{"compound": "Rb–Sb pair (neutral atoms, isolated)", "system": "collision: head-on, energy: CM frame, electronic state: lowest found", "method": "scalar-relativistic r²SCAN", "remark": "not checked against measurements", "distance of closest approach (at 1 eV) [Å]": 2.457, "distance of closest approach (at 3 eV) [Å]": 2.200, "distance of closest approach (at 10 eV) [Å]": 1.858, "distance of closest approach (at 30 eV) [Å]": 1.553, "distance of closest approach (at 100 eV) [Å]": 1.223, "distance of closest approach (at 300 eV) [Å]": 0.943}
{"compound": "C–Ga pair (neutral atoms, isolated)", "system": "collision: head-on, energy: CM frame, electronic state: lowest found", "method": "scalar-relativistic MP2", "remark": "not checked against measurements", "distance of closest approach (at 1000 eV) [Å]": 0.3598, "distance of closest approach (at 3000 eV) [Å]": 0.2198}